- La2MgSiO6 (R-3, #148), biaxially strained by -3.6% in the (0001) plane, cell otherwise fixed: PBEsol strain energy E_s 42.35 meV/atom, direction-averaged in-plane stress σ_ip (positive for tension) -18.28 GPa
- ordered Cd0.5Hg0.5S0.25Te0.75 (P3m1, #156), +1% equibiaxial strain in (0001): PBEsol strain energy E_s 1.457 meV/atom, direction-averaged in-plane stress σ_ip (positive for tension) 0.724 GPa
- ordered Zn0.5Hg0.5S0.5Se0.5 (P3m1, #156), -3% equibiaxial strain in (10-10): rVV10+U strain energy E_s 12.04 meV/atom, direction-averaged in-plane stress σ_ip (positive for tension) -2.527 GPa
- barium metasilicate (BaSiO3) (P212121, #19), -2.4% equibiaxial strain in (001): PET-OMAD-S (machine-learned potential) strain energy E_s 7.442 meV/atom, direction-averaged in-plane stress σ_ip (positive for tension) -3.154 GPa
- gadolinium ditelluride (GdTe2) (P4/nmm, #129), [001] axis strained uniaxially by +2%: PET-OMat-S (machine-learned potential) strain energy E_s 3.010 meV/atom, σ_uniaxial (tensile > 0) 1.538 GPa
- Sn3Mg3Se2Te4 (C2/m, #12), [001] axis strained uniaxially by +1%: PBEsol strain energy E_s 0.420 meV/atom, σ_uniaxial (tensile > 0) 0.499 GPa
- NbCo2 (P63/mmc), -1.5% biaxial strain in the (10-10) plane: HSE06 (remark: doubtful: the reference from which the result counts may be unsound) strain energy E_s -8.518 meV/atom, direction-averaged in-plane stress σ_ip (positive for tension) 2.492 GPa
- manganese mononitride (MnN) (I4/mmm, #139), biaxially strained by +2% in the (001) plane, cell otherwise fixed: PET-OMat-S (machine-learned potential) strain energy E_s 5.002 meV/atom, direction-averaged in-plane stress σ_ip (positive for tension) 3.723 GPa
- magnesium tantalum nitride (Mg2TaN3) (C2/c, #15), [010] axis strained uniaxially by +1.5%: MACE-MPA-0 (machine-learned potential) strain energy E_s 0.836 meV/atom, σ_uniaxial (tensile > 0) 1.471 GPa
- Zr-Sc-Fe-Cu compound Zr2ScFe2Cu (I4mm, #107), biaxially strained by +3.6% in the (110) plane, cell otherwise fixed: PET-OMAD-S (machine-learned potential) strain energy E_s 34.00 meV/atom, direction-averaged in-plane stress σ_ip (positive for tension) 9.017 GPa
- rubidium yttrium indium bromide (RbYIn2Br6) (R3, #146), -1.6% equibiaxial strain in (10-10): SevenNet-l3i5 (machine-learned potential) strain energy E_s 0.116 meV/atom, direction-averaged in-plane stress σ_ip (positive for tension) -0.011 GPa
- zinc gallium fluoride (ZnGaF5) (Immm, #71), [100] axis strained uniaxially by -3%: r²SCAN (remark: doubtful: two programs disagree under PBEsol) strain energy E_s 9.249 meV/atom
- LiCoN (Pmn21), +4.5% biaxial strain in the (010) plane: MACE-MPA-0 (machine-learned potential) strain energy E_s 12.12 meV/atom, direction-averaged in-plane stress σ_ip (positive for tension) 3.412 GPa
- scandium silver copper fluoride (ScAgCu2F8) (I-4, #82), biaxially strained by +3.6% in the (001) plane, cell otherwise fixed: MACE-MPA-0 (machine-learned potential) strain energy E_s 19.78 meV/atom, direction-averaged in-plane stress σ_ip (positive for tension) 6.362 GPa
- MgCdSeTe (R3m), -2% biaxial strain in the (10-10) plane: r²SCAN strain energy E_s 5.386 meV/atom, direction-averaged in-plane stress σ_ip (positive for tension) -1.343 GPa
- Pt-Li-Ag compound Pt5LiAg2 (I4/mmm, #139), biaxially strained by +3% in the (001) plane, cell otherwise fixed: r²SCAN (remark: doubtful) strain energy E_s 31.75 meV/atom
- WTaS2Te2 (P3m1, #156), -1.2% equibiaxial strain in (0001): rev-vdW-DF2 strain energy E_s 3.183 meV/atom, direction-averaged in-plane stress σ_ip (positive for tension) -1.912 GPa
- barium iridium oxide (Ba2IrO4) (I4/mmm, #139), biaxially strained by +1.6% in the (100) plane, cell otherwise fixed: r²SCAN (remark: doubtful) strain energy E_s 6.413 meV/atom
- Rh-Co-Ni compound Rh3Co4Ni (Pm, #6), sheared by +6.75% between the [100] and [010] axes: SevenNet-l3i5 (machine-learned potential) strain energy E_s 13.50 meV/atom, stress in shear 5.080 GPa
- Fe3Al (I4/mmm), -3% biaxial strain in the (001) plane, other dimensions held: SevenNet-l3i5 (machine-learned potential) strain energy E_s 27.69 meV/atom, direction-averaged in-plane stress σ_ip (positive for tension) -12.95 GPa
- ordered In0.5Ga0.5P0.75Sb0.25 (Cm, #8), +3% equibiaxial strain in (010): MACE-MPA-0 (machine-learned potential) strain energy E_s 14.62 meV/atom, direction-averaged in-plane stress σ_ip (positive for tension) 2.922 GPa
- platinum germanide (Pt7Ge) (Fm-3m, #225), [110] axis strained uniaxially by +1%: PET-OMat-S (machine-learned potential) strain energy E_s 0.475 meV/atom, σ_uniaxial (tensile > 0) 0.872 GPa
- SiGeS4 (I-4), -1% biaxial strain in the (100) plane: r²SCAN strain energy E_s 1.219 meV/atom, direction-averaged in-plane stress σ_ip (positive for tension) -0.763 GPa
- Li2RbTlTeSe (Pm, #6), +3% equibiaxial strain in (001): PET-OMat-S (machine-learned potential) strain energy E_s 5.488 meV/atom, direction-averaged in-plane stress σ_ip (positive for tension) 0.934 GPa
- Sr-Ni-Cu-Au compound SrNiCuAu (Pm, #6), -0.5% equibiaxial strain in (100): PET-OMat-S (machine-learned potential) strain energy E_s 0.343 meV/atom, direction-averaged in-plane stress σ_ip (positive for tension) -0.508 GPa
- zinc metasilicate ilmenite, [0001] axis strained uniaxially by +1.2%: rigid-ion Morse (force field) strain energy E_s 1.411 meV/atom, σ_uniaxial (tensile > 0) 4.127 GPa
- Ga8P4As3Sb (P3m1), +2% uniaxial strain along [11-20], other dimensions held: PBEsol strain energy E_s 3.360 meV/atom, σ_uniaxial (tensile > 0) 2.579 GPa
- mercury phosphide (HgP2) (P63/mmc, #194), +3% equibiaxial strain in (0001): r2SCAN+D3(BJ) strain energy E_s 16.12 meV/atom, direction-averaged in-plane stress σ_ip (positive for tension) 3.658 GPa
- Pb3GeO8 (P2, #3), -4.5% equibiaxial strain in (001): PET-OMat-S (machine-learned potential) strain energy E_s 35.33 meV/atom, direction-averaged in-plane stress σ_ip (positive for tension) -10.28 GPa
- ordered Sr2Zn0.5Cd0.5Si2OS6 (P-4, #81), uniaxial strain ∥ [100]: +3%, transverse dimensions constant: r²SCAN strain energy E_s 5.213 meV/atom, σ_uniaxial (tensile > 0) 2.380 GPa
- Ag3Zn6Ga2BO12 (I222), +0.75% biaxial strain in the (010) plane: PBEsol strain energy E_s 0.431 meV/atom, direction-averaged in-plane stress σ_ip (positive for tension) 0.768 GPa
- Ir-Mn compound IrMn (P4/mmm, #123), sheared by +3.6% between the [110] and [001] axes: HSE06 (remark: doubtful) strain energy E_s 6.707 meV/atom, stress in shear 4.104 GPa